Calculated properties

LDA run on W2S3Te in No. 12, atomically thin sheet, N = 2 layers finished: CBM depth below vacuum = 3.66 eV
HISS run on PtEuGe in No. 198, (001) facet, slab thickness = 9.7 Å (remark: doubtful: the cells may differ in a second way, such as a distortion that only some of them made, so their differences needn't come from the stated change) finished: WF = 3.84 eV
HSE06 run on Li2TiN2 in P-3m1 finished: theoretical Eg = 1.93 eV
HSE06 run on Zr2PdH2 in I4/mmm, (100) surface, 9.5 Å film finished: theoretical Eg = 0.00 eV
r2SCAN run on MgGa2Al2 in I4/mmm finished: electronic density of states near the Fermi level (within about 0.2 eV) = 0.265 states/eV per atom
v2-sregTM run on NiIrSi in No. 216, (110) facet, slab thickness = 3.8 Å finished: theoretical Eg = 0.00 eV
r2SCAN run on Zn4IrY in No. 216, neutral Vac_Ir, 24-atom supercell (remark: doubtful) finished: net μ_spin per cell = 1 μ_B
r2SCAN run on MnCo2Ge in Fm-3m, Ni substituting for Ge, 1 in 8 finished: substitution energy E_sub = 1.33 eV